{"formula": "NiPt2Ti3Ge3", "sg": "Imm2", "case": "(100) surface, thickness t = 8.2 Å", "xc": "vdW-DF3-opt1", "E_vac − EF [eV]": 4.38}
{"formula": "TiZr4N5", "sg": "I4/m", "case": "(110) surface, thickness t = 20.1 Å", "xc": "r2SCAN+SOC", "E_vac − EF [eV]": 2.25}
{"formula": "PdPtMg4Ge2", "case": "(11-20)-oriented film, roughly 9 Å in thickness, outermost Mg sites occupied by Zn", "xc": "hybrid DFT (HSE06)", "remark": "doubtful: this k-mesh is coarse for a metal", "E_vac − EF [eV]": 4.57}
{"formula": "Mo3W5", "sg": "P4/mmm", "case": "(110) surface, thickness t = 6.7 Å", "xc": "DFT (PBEsol)", "E_vac − EF [eV]": 4.84}
{"formula": "Ta4Mo3", "sg": "R-3m", "case": "(0001) surface, 19.6 Å film", "xc": "optB88-vdW", "E_vac − EF [eV]": 3.98}
{"formula": "Pt4CuGa", "sg": "C2/m", "case": "(100) surface, 5.5 Å film", "xc": "r2SCAN+SOC", "E_vac − EF [eV]": 5.59}
{"formula": "Au3Cu", "sg": "Pmmn", "case": "(001) surface, 9.8 Å film", "xc": "DFT (r2SCAN)", "E_vac − EF [eV]": 5.04}
{"formula": "Fe2Mg", "sg": "P63/mmc", "case": "(10-10) surface, thickness t = 12.4 Å", "xc": "hybrid DFT (HSE06)", "remark": "doubtful: the cells may be in different spin or electronic states, so their differences needn't come from the stated change", "E_vac − EF [eV]": 3.67}
{"formula": "SnVO4", "sg": "I41md", "case": "(110) surface, thickness t = 13.9 Å", "xc": "r2SCAN+D3(BJ)-ATM", "E_vac − EF [eV]": 5.61}
{"formula": "Ti3In", "sg": "Pm-3m", "case": "(111) surface, 7.1 Å film", "xc": "DFT (r2SCAN)", "E_vac − EF [eV]": 4.28}
{"formula": "CoZrSi", "sg": "Pnma", "case": "(001) surface, thickness t = 17.6 Å", "xc": "DFT (PBEsol)", "E_vac − EF [eV]": 3.52}
{"formula": "YP5", "sg": "P21/m", "case": "(001) surface, thickness t = 10.3 Å", "xc": "DFT (PBEsol)", "E_vac − EF [eV]": 3.79}